Computed values

LiAgC$_{2}$ (P-6m2, No. 187); r2SCAN; formation energy from the elements: 0.34 eV/atom
BiScMoO6 (P-31c); r2SCAN; number of electrons in occupied 6s states per Bi atom: 1.8; occupied Bi 6s band centre relative to the VBM: -8.76 eV; number of electrons in occupied 6p states per Bi atom: 1.1; occupied Bi 6p band centre relative to the VBM: -4.82 eV; number of electrons in occupied 3d states per Sc atom: 1.2; occupied Sc 3d band centre relative to the VBM: -3.80 eV
Nb$_{2}$Ni$_{3}$Ru$_{3}$ (Pmmm, No. 47); r2SCAN; formation energy from the elements: -0.23 eV/atom
YCuS$_{2}$ (P2$_{1}$/c, No. 14); r2SCAN; effective mass of holes in a direction inclined at 5° to [101]: 0.45 mₑ; effective mass of holes in a direction inclined at 8° to [10−1]: 1.4 mₑ; hole effective mass along [010]: 1.6 mₑ
molybdomenite (lead(II) selenite); r2SCAN; elastic stiffness constant C$_{46}$: 11.1 GPa
V$_{4}$N$_{3}$ (I4/mmm, No. 139); r2SCAN; ρ$_{calc}$: 6.16 g cm⁻³
Tl$_{5}$AgI$_{4}$Br$_{2}$ (Amm2, No. 38); r2SCAN+rVV10; formation energy from the elements: -0.64 eV/atom
Cs$_{2}$HfCl$_{8}$ (C2/m, No. 12); r2SCAN+rVV10; hole effective mass along [010]: 1.4 mₑ; m$_{h}$ at 20° to the (100) plane normal: 5.0 mₑ; m$_{h}$ at 20° to [001]: 23 mₑ
SrAu$_{8}$Al$_{4}$ (I4/mmm, No. 139); r2SCAN; B$_{0}$: 111 GPa
Sr$_{3}$YPt$_{8}$ (R3m, No. 160); r2SCAN; number of electrons in occupied 4d states per Y atom: 2.0; E$_{F}$-referenced center of mass of the occupied Y 4d partial DOS: -3.20 eV; number of electrons in occupied 5d states per Pt atom: 9.1; E$_{F}$-referenced center of mass of the occupied Pt 5d partial DOS: -3.31 eV
Y$_{5}$Ge$_{3}$O (P6$_{3}$/mcm, No. 193); r2SCAN; elastic stiffness constant C$_{11}$: 198 GPa; elastic stiffness constant C$_{12}$: 49.8 GPa; elastic stiffness constant C$_{13}$: 42.4 GPa; elastic stiffness constant C$_{33}$: 154 GPa; elastic stiffness constant C$_{44}$: 59.7 GPa
ScMnAu$_{4}$ (P4/mmm, No. 123); r2SCAN; closest Au–Au contact distance: 2.76 Å; distance between the nearest manganese and gold atoms: 2.83 Å; distance between the nearest scandium and gold atoms: 2.87 Å
La$_{2}$Pd$_{2}$In (Cmmm, No. 65); r2SCAN; mean Bader basin volume V$_{Bader}$ of La: 23.1 Å3; mean Bader basin volume V$_{Bader}$ of Pd: 24.1 Å3; mean Bader basin volume V$_{Bader}$ of In: 32.7 Å3
Ca$_{2}$In$_{5}$Bi (Pbam, No. 55); r2SCAN; volume-normalized absorption cross section of a small nanosphere in water (400–700 nm): 12 μm²/μm³; volume-normalized absorption cross section of a small nanosphere in water (700–1350 nm): 2.2 μm²/μm³
Pd$_{3}$Te$_{2}$ (P2$_{1}$/m, No. 11); r2SCAN; mean atomic volume: 21.5 Å³/atom
Ba$_{2}$RhPtGa$_{6}$ (R-3m, No. 166); r2SCAN; number of electrons in occupied 4s states per Ga atom: 1.2; E$_{F}$-referenced center of mass of the occupied Ga 4s partial DOS: -6.52 eV; number of electrons in occupied 4p states per Ga atom: 2.3; E$_{F}$-referenced center of mass of the occupied Ga 4p partial DOS: -3.16 eV